Calculations on monoclinic Sc$_4$NbTe$_4$ in C2/m with HSE06 yield a computed bandgap of 0.00 eV.
With LDA, we obtain for trigonal SrInBi in P3m1 (remark: doubtful: the gap is so narrow that the bands may be crossed or inverted) a computed bandgap of 0.12 eV.
With PBEsol, we obtain for tetragonal ZrNbTi$_2$Ge$_2$ in I4mm a computed bandgap of 0.00 eV.
Calculations on cubic CdLaAuGa in F-43m with r2SCAN yield a computed bandgap of 0.00 eV.
Calculations on triclinic AgCuCdSnSeS$_3$ in P1 with sX-LDA yield a computed bandgap of 0.91 eV.
With HSEsol+SOC, we obtain for tetragonal HfGaS in P4/nmm a computed bandgap of 0.00 eV.
With HISS, we obtain for triclinic TaNbP$_4$ in P1 a computed bandgap of 0.00 eV.
With PBEsol+D3(BJ), we obtain for Al2PAs in P-4m2 (at 1 GPa) a computed bandgap of 1.04 eV.
With HSE06, we obtain for rhombohedral Ba$_2$Cu$_3$ in R-3m a computed bandgap of 0.00 eV.
Calculations on zinc metagermanate ilmenite with RS-DDH yield a computed bandgap of 5.13 eV.
Calculations on MgLu2SiO6 in R-3 with rev-vdW-DF2 yield a computed bandgap of 5.18 eV.
Calculations on monoclinic Ag$_2$ZnSnS$_4$ (silver zinc tin sulfide) in Pc ((001) biaxial strain, ε$_∥$ = +1.5%, ε$_⊥$ = 0) with HISS+SOC yield a computed bandgap of 2.40 eV.